Calculated properties

Crystal, Case, Theory, Remark, Result
HfO2 in space group Pca2₁ (No. 29), "(011) film at +3% biaxial strain, uniform polarization reversal with the polar and spacer layers swapping roles", r2SCAN+rVV10, -, volume per cation site (at the transition state) 35.16 Å³; calculated band gap (at the transition state) 5.58 eV
"one Co atom on free-standing monolayer 1T-TiS2 with two S vacancies, one in each face and as close as they can be", at the transition state for passing through, r2SCAN+rVV10, the spin state depends on the k-mesh, Hirshfeld moment of Co 1.88 μB; net spin moment 2 μB